Calculated properties

Calculations on Se4TaW (P-6m2, No. 187) (+1.5% biaxial strain in the (0001) plane, other dimensions held) with r²SCAN yield a density of states within about 0.2 eV of the Fermi level of 0.413 states/eV per atom.
With GGA-PBE, we obtain for AlB3N4 (Imm2, No. 44) (remark: doubtful: it includes the strain energy of another functional's geometry) a formation energy of -1.00 eV per atom.
With MACE-MPA-0+D3(BJ) (machine-learned potential), we obtain for C2SiTi (P3m1, No. 156) a formation energy of -0.13 eV per atom.
Calculations on F7MgNa2Ni (Imma, No. 74) with PBE+U yield a lattice constant a of 7.212 Å, a lattice constant b of 10.25 Å and a lattice constant c of 7.511 Å.
With GGA-PBEsol, we obtain for AlAs2Ga3Sb2 (Pmm2, No. 25) (remark: doubtful: the gap is so narrow that the bands may be inverted) an electron effective mass of 0.02 electron masses.
With r²SCAN, we obtain for AuPdSn8 (C222, No. 21) (-1.5% biaxial strain in the (100) plane) a volume of 24.5 Å³ per atom.
Calculations on O6PbSrTi2 (P4/mmm, No. 123) (-1% biaxial strain in the (001) plane) with MACE-MPA-0 (machine-learned potential) yield an energy relative to the unstrained cell of 2.593 meV/atom and a mean in-plane stress, positive in tension of -3.427 GPa.
Calculations on Bi2SeTe (P3m1, No. 156) (+1.5% biaxial strain in the (0001) plane) with revPBE+D3(BJ) (remark: doubtful: the gap is so narrow that the bands may be crossed or inverted) yield a calculated smallest direct gap of 0.122 eV.